DFT results

GAM gives a Ga atom occupying a Zn lattice site (Ga_Zn) (site 2 of 3) in Hg3Zn3S2Se4 (P3m1, No. 156) (substituted fraction x = 1/12) a calculated occupied-unoccupied gap of 0.000 eV.